Compound  Theory  Result
LaMg₂ (100)/BiSe₂ (101̄) junction  r2SCAN+rVV10  shortest distance across 2.47 Å; interface dipole -1.54 eV
SrHg (110)/AlAs (110) junction  r2SCAN+rVV10  shortest distance across 2.99 Å; interface dipole -1.73 eV
Ta (110)/ZnSnP₂ (110) junction  r2SCAN+rVV10  shortest distance across 2.41 Å; interface dipole 0.06 eV
W₂C (010)/KO (111) junction  r2SCAN+rVV10  shortest distance across 1.95 Å; interface dipole 3.06 eV
cubic BN (110)/V₂MoO₈ (010) junction  r2SCAN+rVV10  shortest distance across 1.48 Å; interface dipole 1.04 eV
Zr₉S₂ (001)/ZrSe₂ (0001) junction  r2SCAN+rVV10  shortest distance across 2.59 Å; interface dipole -1.59 eV
TaN (101̄1) [P6̄m2]/CaGeN₂ (110) junction  r2SCAN+rVV10  shortest distance across 1.97 Å; interface dipole 1.66 eV
Co₂FeSi (110)/GdGaO₃ (001) junction  r2SCAN+rVV10  shortest distance across 1.91 Å; interface dipole 1.18 eV
Ta₃AlC₂ (0001)/RuGa₂ (001) junction  r2SCAN+rVV10  shortest distance across 2.57 Å; interface dipole 0.75 eV
P-62m Pd2Ge(10-11) on F-43m ScAuSn(110)  r2SCAN+rVV10  shortest distance across 2.60 Å; interface dipole 0.22 eV
Ag₂F (101̄0)/FeP₂ (001) junction  r2SCAN+rVV10  shortest distance across 1.89 Å; interface dipole 0.32 eV
Pnma Ni2Si(100) on P2/c LuTaO4(010)  r2SCAN+rVV10  shortest distance across 1.90 Å; interface dipole 0.54 eV
Fm-3m PtIn2(111) on R-3 MgTiO3(0001)  r2SCAN+rVV10  shortest distance across 2.42 Å; interface dipole 1.03 eV
Cr₂AlC (0001)/TiO₂ (101) [I4₁/amd] junction  r2SCAN+rVV10  shortest distance across 1.84 Å; interface dipole -0.50 eV
I4/mcm W2B(211) on C2/m GaTe(20-1)  r2SCAN+rVV10  shortest distance across 2.78 Å; interface dipole 0.19 eV
P63/mmc Mo2GaC(0001) on R-3m TlBiTe2(0001)  r2SCAN+rVV10  shortest distance across 2.70 Å; interface dipole 1.40 eV
Fm-3m ErSb(100) on P-4m2 InGaP2(100) [zincblende (110)]  r2SCAN+rVV10  shortest distance across 2.58 Å; interface dipole -0.53 eV
Ti₃Se₄ (101̄0)/Li₃N (101̄0) junction  r2SCAN+rVV10  shortest distance across 1.81 Å; interface dipole 2.38 eV
LaPb₃ (100)/MnS (100) junction  r2SCAN+rVV10  shortest distance across 2.99 Å; interface dipole -0.29 eV
HfSi₂ (001)/GdAlO₃ (001) junction  r2SCAN+rVV10  shortest distance across 2.05 Å; interface dipole 0.73 eV
Se (101̄0)/cubic C (111) junction  r2SCAN+rVV10  shortest distance across 2.01 Å
Pnnm CuSe2(010) on Fm-3m BaSe(100)  r2SCAN+rVV10  shortest distance across 3.08 Å; interface dipole 0.88 eV
P63/mmc Cd(0001) on P-3m1 CaZn2P2(0001)  r2SCAN+rVV10  shortest distance across 2.74 Å; interface dipole -0.45 eV
NbTe₄ (100)/YTaO₄ (111̄) junction  r2SCAN+rVV10  shortest distance across 3.01 Å; interface dipole -0.13 eV